Computed values

* Ba5Sb2O9Cl2 (R-3m): r²SCAN O p-orbital contribution to the top of the valence band 96 %
* monoclinic Ba2 Hg1 I2 O2 (C2/m): r²SCAN O p-orbital contribution to the top of the valence band 22 %
* lambda-MnO2: r²SCAN O p-orbital contribution to the top of the valence band 71 %
* rhombohedral Ag1 K1 Nb2 O6 (R3m): r²SCAN O p-orbital contribution to the top of the valence band 66 %, Ag d-orbital contribution to the top of the valence band 33 %